{"formula": "CrPtSe4 (chromium platinum selenide)", "case": "isolated sheet", "xc": "PBE", "lattice constant a [Å]": 3.562, "mean distance to the nearest neighbour [Å]": 2.515, "height between the outermost atoms [Å]": 2.913, "mean distance from Cr to its 6 nearest neighbours [Å]": 2.517, "mean distance from Pt to its 6 nearest neighbours [Å]": 2.526}
{"formula": "IrCo3Si4", "sg": "R3", "case": "Fe substituting for Ir, 1 in 4", "xc": "PBEsol", "lattice constant a [Å]": 6.313, "lattice constant c [Å]": 7.744, "mean distance from the doped site to its 13 nearest neighbours [Å]": 2.528, "change in volume per atom [%]": -1.547}